DFT results

When a Ca dopant on a Sn site in L12 Pt3Sn (1 of 8 replaced) is calculated with OFR2 (remark: doubtful: it includes the strain energy of another functional's geometry), the substitution energy is -0.97 eV.

When a Sn dopant on an Al site in Mo5RuAgAl in Pmm2 (1 of 4 replaced) is calculated with optPBE-vdW (remark: doubtful: it includes the strain energy of another functional's geometry), the substitution energy is 1.31 eV.

When a Nb dopant on a Ta site (site 3 of 3) in ZrTa5Al2C4 in P-3m1 (1 of 20 replaced) is calculated with r2SCAN+SOC (remark: doubtful: it includes the strain energy of another functional's geometry), the substitution energy is 0.09 eV.

We ran DFT (r2SCAN) on Mo substituting for Zr (site 2 of 2) in Zr4AuC2As in P-6m2 (1 in 16) and found that its substitution energy is 1.60 eV.

We ran DFT (r2SCAN) on a Se dopant on a Cl site in EuBi2O4Cl in P4/mmm (1 of 4 replaced) (remark: doubtful: it includes the strain energy of another functional's geometry) and found that its substitution energy is 2.82 eV.

We ran optPBE-vdW on a Zn dopant on an Al site (next to 4 As) in InAl3As3Sb in Pm (1 of 12 replaced) (remark: doubtful: it includes the strain energy of another functional's geometry) and found that its substitution energy is 0.96 eV.

When Cd substituting for Al in ScAu2Al in Fm-3m (1 in 8) is calculated with DFT (r2SCAN), the substitution energy is 0.32 eV.

We ran hybrid DFT (HSE06) on Nb substituting for Si in thortveitite (Sc2Si2O7) in C2/m (1 in 8) and found that its substitution energy is 2.56 eV.